DFT results

According to r2SCAN, a (100)-oriented surface of orthorhombic In$_2$Ga$_3$As$_3$Sb$_2$ (space group Imm2) (4.2 Å film) has a VBM depth below vacuum of 5.21 eV.